First-principles data

r2SCAN+rVV10 run on wurtzite Al₀.₇₅Sc₀.₂₅N with 16.7% Y on the cation sublattice, (0001) film at -3% biaxial strain, one quasi-random Al28Sc12Y8N48 cell (remark: this method missed its lab check) finished: kt² = 9.8 %
rev-vdW-DF2 run on 5-layer stack of WS2 in AbA BcB CbC BaB AbA stacking, sites lettered from the bottom, anions in capitals (remark: not checked against measurements) finished: calculated E_gap = 1.06 eV
B3LYP-D4/C-PCM run on intermediate in the aqueous cleavage of the Si-C bond of SiF3-CH3 (a cluster model of a low-k organosilicate) by OH⁻, 6 further explicit waters, etchant at 1 mol/L, associative path; at this point: adduct finished: d(Si–C) for the bond to the leaving group = 1.868 Å, d(Si–O) of the new bond = 1.671 Å, ∠(new bond, bond to LG) = 124 degrees
a collision-limit estimate on PBE0-D3(BJ) run on gas-phase reaction SnCl2(AsH3) → SnCl2 + AsH3 (remark: not checked against measurements) finished: upper limit of log10 k∞ (k∞ in s⁻¹) at 200 °C = 12.2, upper limit of log10 k∞ (k∞ in s⁻¹) at 300 °C = 13.0
HSE06//r2SCAN+rVV10 run on H/Si(111), coverage 3.9 H nm⁻², adsorbed on the clean 2×2 adatom/rest-atom reconstruction, 1.53 nm² cell (remark: r2SCAN+rVV10 missed its lab check on level shifts) finished: E_HOMO of the slab (vs. vacuum level) = -4.98 eV, lowest empty electronic level of the slab, measured from vacuum = -3.62 eV
PBEsol ΔSCF on r2SCAN+rVV10 geometries run on hydroxylated m-HfO₂(001) slab with 7.6 bridge-bonded OH per nm² of surface, surface Hf atom (bonded to 6 O, and to N of the adsorbate; 1.0 Å below the adsorbate-free surface's top heavy atom) beside the adsorbed product of the step O-H* + Sn(NMe2)4 → O-Sn(NMe2)3* + HNMe2, coverage 0.95 per nm² (remark: its lab check passed, but had no case like this; its calibration, in a metal, may not carry over; the product may have lower forms; less sure for a transition metal in a compound) finished: Hf 4f7/2 binding energy (referenced to the vacuum level of the adsorbate-free surface, calibrated to one measured line) = 20.94 eV
r2SCAN+rVV10 run on CO on an otherwise clean Ni(111) surface, coverage 1.20 per nm², intact (remark: this method missed its lab check) finished: binding energy to the surface (negative if bound) = -2.03 eV
LDA run on B3 (zinc blende) Al₀.₆₇Sc₀.₃₃N containing 12.5 at.% substitutional Mg (cation-site basis) and 4.17% compensating V_N (N-site basis), stress-free, one quasi-random Al26Sc16Mg6N46 cell (remark: the same calculation in HSE06 missed its lab check) finished: calculated E_gap (counting any defect levels) = 1.55 eV
ωB97X-D3(BJ) run on gaseous MoCp2H2⁻, doublet, anion of: bis(cyclopentadienyl)dihydridomolybdenum (remark: the ion is at best metastable) finished: shortest Mo–C bond length (central atom to ligand) = 2.183 Å, maximum Mo–C distance (central atom to ligand) = 2.782 Å, Mo–H distance (center to ligand) = 1.714 Å, angle between the Mo–Cp centroid vectors = 130 degrees, smallest Cp(centroid)–Mo–H angle = 108 degrees, greatest angle between the Mo–Cp and Mo–H vectors = 111 degrees
rev-vdW-DF2 run on self-adsorbed atomic Ru on Ru(101̄1), 0.93 nm² cell (remark: lies above a mixture of thinner and denser layers in rev-vdW-DF2) finished: work function Φ at 4.3 nm⁻² = 4.52 eV, mean atoms-in-molecules (Bader) net charge per adsorbate at 4.3 per square nanometre = -0.07 e, work function Φ at 7.6 nm⁻² = 4.43 eV, mean atoms-in-molecules (Bader) net charge per adsorbate at 7.6 per square nanometre = -0.08 e, work function Φ at 9.7 nm⁻² = 4.91 eV, mean atoms-in-molecules (Bader) net charge per adsorbate at 9.7 per square nanometre = -0.05 e
HSE06 ΔSCF on r2SCAN+rVV10 geometries run on clean α-Al₂O₃(0001), surface Al atom (bonded to 3 O, and to O of the adsorbate; 0.3 Å above the adsorbate-free surface's top heavy atom) beside intact adsorbed CO2, coverage 0.73 per nm² (remark: its calibration, in a metal, may not carry over) finished: Al 2p3/2 binding energy (referenced to the vacuum level of the adsorbate-free surface, calibrated to one measured line) = 79.06 eV
HSE06 run on Si dangling bond (backed by three N) with added Cl near the interface of SiO2 on Si3N4, 6.8 Å into the amorphous Si3N4 from interface 1 (remark: one site in one model; the site was built around H, so may be tight; a lower structure may be missing; the passivant doesn't stay bonded at the defect; the defect moves or rebonds away from this site; not checked against measurements) finished: E_bind of Cl (isolated-atom reference, positive = stable against loss of the atom), E_F at the amorphous Si₃N₄ VBM = 1.09 eV
optB88-vdW//r2SCAN+rVV10 run on a-Si₃N₄ surface bearing 4.3 NH₂ groups and 4.3 NH groups per nm², reaction N-H* + MoCp2H2 → N-MoH2(C5H5)* + CpH (MoCp2H2 = bis(cyclopentadienyl)dihydridomolybdenum) at a full inhibitor layer of acetylacetone (enol) (bound by Hacac + NH2* → C5H7O2* + NH3; 3.4 per nm²), less one molecule per cell,, 1.16 nm² cell (remark: not checked against measurements; a spectator ligand has slipped on or left its metal; its edge-sharing tetrahedra may be unusually reactive; one patch of a glass that a learned potential made; the slab has a lower form) finished: ΔE_TS (vs. separated reactants) = 2.24 eV, activation barrier relative to the adsorbed state = 3.17 eV, ΔE‡ shift of the TS level by the inhibitor (inhibited − uninhibited, best site on each) = 1.12 eV
ωB97M-V//ωB97X-D3(BJ) run on gaseous CrO2Cl, name: chlorodioxochromium (remark: not checked against measurements; unsure, as CCSD(T) disagrees; the double hybrid and the other functionals disagree) finished: IE_v = 11.18 eV, IE_ad = 10.81 eV
HSE06 run on wurtzite GaN in P63mc, Mo on Ga's site, in its lowest form at each charge (remark: not checked against measurements) finished: formation energy change ΔE_form at the VBM for defect charge +1 and a -1.5% hydrostatic change in cell volume = 87 meV, formation energy change ΔE_form at the VBM for defect charge +1 and a +1.5% hydrostatic change in cell volume = -83 meV, formation energy at -2% (001) biaxial strain relative to the unstrained crystal, charge state +1, Fermi level at the valence band maximum = 294 meV, formation energy at +2% (001) biaxial strain relative to the unstrained crystal, charge state +1, Fermi level at the valence band maximum = -156 meV, change in defect formation energy at -1% strain under uniaxial stress along [100] for charge state +1, most favorable orientation, Fermi level at the VBM = 86 meV, change in defect formation energy at +1% strain under uniaxial stress along [100] for charge state +1, most favorable orientation, Fermi level at the VBM = -15 meV
ωB97X-D3(BJ) run on gas-phase reaction MoO2Br2 + SiH(OSiH3)3 → MoH(O)(OSi(OSiH3)3)Br2, second reactant: a molecular model of a hydride; surface modeled: silica finished: Hirshfeld atomic charge q(Mo) in the product = 0.78 e, q(Si) at the reaction center of the product molecule (Hirshfeld) = 0.59 e